First-principles data

r²SCAN+rVV10 predicts that Ba2SiSe4 (P21/m) (at 300 K) has a κ_lat (a axis) of 0.79 W/(m K), a κ_lat (b axis) of 0.88 W/(m K) and a c-axis lattice thermal conductivity of 0.95 W/(m K). r²SCAN+U gives BaVOF4 (Fdd2) (at 300 K) a lattice thermal conductivity of 0.93 W/(m K), a κL (isotopically pure) of 0.93 W/(m K), a lattice thermal conductivity at a grain size of 100 nm of 0.87 W/(m K), a thermal diffusivity of the lattice of 0.38 mm²/s, an isochoric volumetric heat capacity of 2.41 MJ/(m³ K) and a mode-heat-capacity-weighted average anharmonic linewidth as a percentage of frequency of 5.8. r²SCAN gives In2MoO6 (P42/mnm) (at 600 K) a lattice thermal conductivity of 4.0 W/(m K), a κL (isotopically pure) of 4.0 W/(m K), a lattice thermal conductivity at a grain size of 100 nm of 3.4 W/(m K), a thermal diffusivity of the lattice of 1.3 mm²/s, an isochoric volumetric heat capacity of 3.13 MJ/(m³ K) and a mode-heat-capacity-weighted average anharmonic linewidth as a percentage of frequency of 7.7. r²SCAN gives BaLaZrN3 (P21/m) (at 300 K) a κ_lat (a axis) of 4.2 W/(m K), a κ_lat (b axis) of 4.5 W/(m K) and a c-axis lattice thermal conductivity of 3.5 W/(m K). r²SCAN+U predicts that FeAl(BO3)2 (R-3) (at 300 K) has a κ_lat (a axis) of 22 W/(m K), a κ_lat (b axis) of 22 W/(m K) and a c-axis lattice thermal conductivity of 19 W/(m K). r²SCAN predicts that VSbO4 (I41md) (at 300 K) has a lattice thermal conductivity of 31 W/(m K), a κL (isotopically pure) of 31 W/(m K), a lattice thermal conductivity at a grain size of 100 nm of 15 W/(m K), a thermal diffusivity of the lattice of 11 mm²/s, an isochoric volumetric heat capacity of 2.74 MJ/(m³ K) and a mode-heat-capacity-weighted average anharmonic linewidth as a percentage of frequency of 0.72. r²SCAN predicts that Y3MgAlS7 (P63) (at 600 K) has a lattice thermal conductivity of 1.1 W/(m K), a κL (isotopically pure) of 1.1 W/(m K), a lattice thermal conductivity at a grain size of 100 nm of 0.99 W/(m K), a thermal diffusivity of the lattice of 0.59 mm²/s, an isochoric volumetric heat capacity of 1.92 MJ/(m³ K) and a mode-heat-capacity-weighted average anharmonic linewidth as a percentage of frequency of 4.2. r²SCAN gives FeGa2Se4 (P-42m) (at 600 K) a lattice thermal conductivity of 5.1 W/(m K), a κL (isotopically pure) of 5.2 W/(m K), a lattice thermal conductivity at a grain size of 100 nm of 3.2 W/(m K), a thermal diffusivity of the lattice of 3.1 mm²/s, an isochoric volumetric heat capacity of 1.68 MJ/(m³ K) and a mode-heat-capacity-weighted average anharmonic linewidth as a percentage of frequency of 1.6.